Simulation summary

Compound  System  Theory  Remark  Maximum cross-section σ_max of the 1st of 4 O K-edge absorption peaks [Mb]  Cross section at the 2nd of 4 maxima in the O K-edge NEXAFS [Mb]  Maximum cross-section of the 3rd of 4 peaks in the O K-edge absorption spectrum [Mb]  Absolute height of the 4th of 4 oxygen K-edge XAS peaks [Mb]
amorphous InGaZnO4 (cooled at 3 K/ps)  O atom (neighbours Zn at 1.84 Å (which has 4 O), Ga at 1.88 Å (5 O), In at 2.14 Å (6 O); 2.32 Å from the defect) at an O vacancy (charge 0; the missing O was bonded to 1 In, 1 Ga and 2 Zn; nearest metals Ga at 1.6 Å, Zn at 1.9 Å, Zn at 2.5 Å, In at 2.5 Å and Ga at 3.5 Å), 1 eV broadening, energy scale calibrated to ZnO's measured peak  LAK with a full core hole on r2SCAN geometries  not checked against measurements; a learned potential made the glass  0.93  0.64  0.61  0.50